Formula, Space group, System, Theory, Remark, Result
tetragonal BaTiO3, -, "beryllium substitutional on titanium (Be(Ti)), in the growth that favours it most, with chemical potentials relative to the elements of -4.85 eV for Be and -8.88 eV for Ti", r²SCAN with HSE06 band edges, the perfect host is probably unstable at 0 K; not checked against measurements, charge-state +2 formation energy (EF at the VB maximum) 1.23 eV; charge-state +1 formation energy (EF at the VB maximum) 1.93 eV; charge-state -2 formation energy (EF at the VB maximum) 4.70 eV; ΔHf (EF = E_VBM + Eg/2) 1.39 eV
unmodified aluminum (111), -, "ordered monolayer of the phosphonic acid C10H6F17O3P (R-PO(OH)2 → RPO3* + H2, R = 1H,1H,2H,2H-perfluorodecyl), 2.42 molecules per nm², 1 per cell", rev-vdW-DF2, -, number of gauche defects in the tails 0 per cell; average number of molecule–surface bonds 3 per molecule; average O(molecule)–Al(surface) bond distance 1.86 Å
subsurface interstitial Cl under the Si-terminated hexagonal MoSi2(10-11) surface, -, "1.4 Cl atoms/nm², most stable site up to 2.15 Å deep", rev-vdW-DF2, "metastable, as a structure with a displaced host atom lies over 1 eV lower", vertical offset of Cl above the highest atoms of the clean substrate -2.84 Å; shortest Cl–Si distance 2.17 Å; shortest Cl–Mo distance 2.29 Å; net charge on chlorine (Bader partitioning) -0.98 e
"β-Si3N4(0001) (NH2: 6.0 nm⁻², NH: 6.0 nm⁻²)", -, "band of the symmetric N-H stretch of weakly hydrogen-bonded NH2 bonded to Si (one mode per cell) at the reacting site before the step N-HfCl(NH2)2* + NH3 → N-Hf(NH2)3* + HCl (earlier: HfCl4 binds at N-H and loses Cl as HCl, then NH3 replaces the grafted group's Cl with NH2, releasing HCl (twice)), 1.5 nm² cell", rev-vdW-DF2, such values missed their lab check in r2SCAN+rVV10, harmonic frequency ω 3391 cm^-1
CH2CCH2 adsorbed on Al-terminated NiAl(100), -, -, detailed balance with unit sticking on RPBE//rev-vdW-DF2, the same calculation in rev-vdW-DF2 missed its lab check on binding energies, log10(k_des/s⁻¹) at 200 °C -3.4; log10(k_des/s⁻¹) at 300 °C 0.2; log10(k_des/s⁻¹) at 400 °C 2.8
polar orthorhombic (Pca21) ZrO2 with Be on 3.12% of the cation sites and compensating vacancies on 1.56% of the O sites, -, "(111) film at -2% biaxial strain, one quasi-random Zr31BeO63 cell, uniform polarization reversal through the tetragonal structure", r²SCAN+rVV10, -, mean anion shift relative to the cation sublattice 0.561 Å; effective charge of an anion over its travel -1.99 e
a-Al2O3 with OH (reconstructed) + 3.6 HCl nm⁻², -, "recoil ejection of AlCl(OH2) from the surface, kick along the outward normal to the group AlCl(OH2) as a whole, which has 3 Al-O bonds to the surface and whose Al lies 1.47 Å below the highest atom, 1.11 nm² cell at 0 K", r²SCAN molecular dynamics, not checked against measurements; a learned potential made the glass, estimated outward kinetic energy of the ejected AlCl(OH)2(ClH) after a recoil of 14.79 eV 3.08 eV; estimated outward kinetic energy of the ejected AlCl2(OH)(OH2) after a recoil of 17.26 eV 3.61 eV
an extra He atom in amorphous WSi2, -, mean over cells, r²SCAN, not checked against measurements; a learned potential made the glass, zero-point correction to the activation energy of permeation (from He gas) 0.08 eV
non-crystalline HfO2 on top of a single WSe2 monolayer, -, O atom (bonded to 3 Hf at 1.98 to 2.15 Å; 5.1 Å from the defect's centre; 3.3 Å into the amorphous HfO2 from the interface) at a Se vacancy with added 2 F (charge 0; 1.3 Å into the monolayer WSe2 from the interface) in a stack, PBEsol ΔSCF on HSE06+D3(BJ) geometries, atoms' shifts narrowly missed their lab check; one small model of the interface, defect-induced shift in the O 1s binding energy of the same atom -0.55 eV; initial-state term of ΔEB(O 1s) relative to the same atom in the defect-free model -0.60 eV; core-hole screening contribution to the O 1s shift with respect to the same atom in the absence of the defect 0.05 eV
α-cristobalite SiO2(101) surface with 4.9 single silanol groups/nm², -, "reaction O-Ta(NMe2)4* + H2S → O-Ta(NMe2)3(SH)* + HNMe2 (co-reactant's ligand exchange; following O-H* + Ta(NMe2)5 → O-Ta(NMe2)4* + HNMe2; the grafted Ta is bonded to one O of the surface), 1.63 nm² cell", rev-vdW-DF2//r²SCAN+rVV10, r2SCAN+rVV10 missed its lab check on barriers; a lower path may exist, "reaction barrier with respect to the adsorbed initial state 0.12 eV; transition-state energy relative to the separated reactants -0.28 eV; reverse energy barrier from the product state before desorption 0.85 eV; overall barrier for reaction and desorption, taken as the largest uphill energy difference from any earlier to any later state 0.71 eV"
bimolecular gas-phase exchange MoOCl3 + Zn(C2H5)2 → MoO(C2H5)Cl2 + Zn(C2H5)Cl, -, -, transition-state theory with Eckart tunneling on PBE0-D3(BJ)//ωB97X-D3(BJ), "not checked against measurements; a lower saddle may exist; overstated, as the saddle lies below the reactants", decadic logarithm of the reaction rate constant in cm³ per molecule per second at 100 °C in the high-pressure limit -14.1; decadic logarithm of the reaction rate constant in cm³ per molecule per second at 200 °C in the high-pressure limit -14.6; decadic logarithm of the reaction rate constant in cm³ per molecule per second at 300 °C in the high-pressure limit -14.9; decadic logarithm of the reaction rate constant in cm³ per molecule per second at 400 °C in the high-pressure limit -15.0
protolytic elimination of CH4 from Ga(CH3)3 + CH3CH2OH to form Ga(CH3CH2O)(CH3)2 in the gas phase, -, -, ωB97X-D3(BJ), -, entropy of the singlet transition state relative to the separated reactants at 298 K and 1 bar -170.4 J/(mol K); zero-point energy correction to the activation enthalpy from separated reactants (singlet pathway) -3.9 kJ mol⁻¹
bimolecular gas-phase exchange WHCl5 + SiH4 → WH2Cl4 + SiH3Cl, -, -, ωB97M-V on a saddle from the learned potential OrbMol-v2, not checked against measurements; DFT didn't confirm this saddle, singlet TS electronic energy with respect to the isolated reactants 9.1 kJ mol⁻¹
InGaZnO4 in the amorphous state, -, "reaction Zn-O + H2S → Zn-SH + H-O of one molecule with one Zn-O bond, at one 2.01 Å bond picked as typical, with the attacked Zn bonded to 4 O, and the leaving O to 2 Zn and 2 In at angles of 107°, 118° and 127° to the bond", PBE0-D3(BJ) on r²SCAN+rVV10 geometries, the same calculation in r2SCAN+rVV10 missed its lab check on reaction energies; a learned potential made the glass; other bonds change too; the search is unsure in glasses with a metal; the molecule falls apart with no barrier, overall reaction energy from the free gas molecule and guest-free glass to the product (negative if downhill) 1.77 eV
hydroxyl-covered anatase TiO2(001) with a terminal OH density of 4.7 × 10¹⁴ cm⁻², -, "surface Ti atom (bonded to 4 O, and to O of the adsorbate; 1.5 Å below the adsorbate-free surface's top heavy atom) beside reacted acetone (turned into C3H7O2 (with OH from the slab, on Ti)), coverage 0.78 per nm²", PBEsol ΔSCF on r²SCAN+rVV10 geometries, the real surface's full reconstruction is left out; other products may be lower; less sure for a transition metal in a compound, binding energy offset of the titanium 2p3/2 photoemission peak from the substrate's own peak -0.32 eV
"amorphous Si2N2O with 1.7 NH2, 3.4 OH and 3.4 NH per nm²", -, "etch step (*N)(*O)2Si(NH2) + HF(g) + NH3(g) → (*N)(*O)2SiF + NH3(g) + NH3(g) (HF replacing NH2, with NH3 as the proton's relay), at the Si that starts bonded to O at 1.63, O at 1.64, N at 1.71 and N at 1.72 Å, whose 1.71 Å bond breaks, 1.18 nm² cell", HSE06-D3(BJ)//r²SCAN+rVV10, "not checked against measurements; a proton is already shared or passed in the adsorbed state; one patch of a glass that a learned potential made; one site of one small amorphous model; other bonds change too; the surface is metastable, as it has a lower form", co-adsorption energy of the two reactant molecules (negative if bound) -1.60 eV
amorphous Ga-Zn oxide (Ga:Zn = 1:1), -, "O atom (neighbours Ga at 1.80 Å (which has 4 O), Zn at 1.91 Å (4 O), Zn at 1.91 Å (4 O); 3.32 Å from the defect) at an O vacancy (charge +2; the missing O was bonded to 1 Ga and 2 Zn; nearest metals Zn at 2.5 Å, Zn at 2.5 Å, Ga at 2.8 Å, Ga at 3.1 Å and Ga at 3.4 Å)", r²SCAN with half a core hole, such values missed their lab check; a learned potential made the glass; includes a lasting rearrangement of the glass, shift in the O K-edge absorption threshold with respect to the same atom without the defect -0.53 eV; shift of the intensity-weighted mean energy of the O K-edge absorption vs. the same atom with the defect absent 0.05 eV
RhSi, Pnma, "S trapped at a vacancy of Rh, S next to 4 Si and 1 Rh, including the vacancy's formation, S taken from H2S with release of H2, removed Rh referred to the pure element", RPBE on rescaled r²SCAN geometries, not checked against measurements, solution energy without ZPE correction 3.40 eV; solution energy E_sol with r²SCAN ZPE 3.32 eV
a-InGaO (In:Ga = 1:2), -, "Ga atom (bonded to 4 O; 2.50 Å from the defect) at interstitial H (charge -1; as a hydroxyl; nearest metals Ga at 2.5 Å, Ga at 2.6 Å, In at 2.9 Å, In at 3.1 Å and Ga at 3.3 Å)", HSE06 on r²SCAN geometries, "such values missed their lab check; a learned potential made the glass; it may ionize in a larger cell; metals trap two of the electrons, and in HSE06 such forms are almost never as stable as charge +1", ⁷¹Ga quadrupole coupling C_Q (eQV_zz/h) 20.2 MHz
monoclinic ZrO2, P21/c, "Ta on Zr's site next to interstitial H, charge -1, spin 1/2, about C1 symmetry", r²SCAN on HSE06 geometries, -, summed spin population Σρ(H) 0.00 electrons; summed spin population Σρ(O) 0.23 electrons; summed spin population Σρ(Ta) 0.62 electrons; summed spin population Σρ(Zr) 0.15 electrons
h-BN, No. 194, "oxygen–vacancy defect pair (O(N)–V(B)), at the measured lattice, charge -1, spin 1/2, about C2v symmetry, nucleus: B with 3 N at 1.39 to 1.47 Å, 1.39 Å from the atom with the most spin, mean of 2 alike", r²SCAN on HSE06 geometries, in a test radical the isotropic part was over 25% off the all-electron value, ¹¹B isotropic HFCC -11.5 MHz; dipolar hyperfine coupling T of ¹¹B (A∥ = a_iso + 2T) 3.28 MHz
MgO, -, "palladium substitutional on magnesium (Pd(Mg)), charge -1, spin 1/2, about D4h symmetry, nucleus: Mg with 6 O at 1.92 to 2.13 Å, 4.3 Å from the atom with the most spin, mean of 2 alike", HSE06, the isotropic part lacks core polarization, ²⁵Mg principal hyperfine coupling constant of smallest magnitude 0.43 MHz; principal value of A(²⁵Mg) with the second-largest magnitude 0.50 MHz; ²⁵Mg principal hyperfine coupling constant of largest magnitude 0.50 MHz
"hydroxylated m-HfO2(-111), OH_t = 2.3 nm⁻² and OH_br = 2.3 nm⁻² (t = terminal, br = bridging)", -, "reaction O-SiH2(NHtBu)* + H2O → O-SiH2(OH)* + tBuNH2 (co-reactant's ligand exchange; following O-H* + SiH2(NHtBu)2 → O-SiH2(NHtBu)* + tBuNH2; the grafted Si is bonded to two O of the surface), 1.31 nm² cell", rev-vdW-DF2//r²SCAN+rVV10, r2SCAN+rVV10 missed its lab check on barriers; a higher saddle may lie on the way; other bonds change too; the barrier may be largely the molecule's release from another site, "energy barrier of the reverse surface reaction, from adsorbed products 1.72 eV"
bare W(110), -, "C atom (bonded to H, 2 C and Ru; one of 5 alike) of intact adsorbed RuCpEt(CO)2, coverage 0.88 per nm²", r²SCAN on r²SCAN+rVV10 geometries, -, ground-state Bader charge of C -0.12 e; max–min spread in initial-state C 1s chemical shifts among like atoms 0.16 eV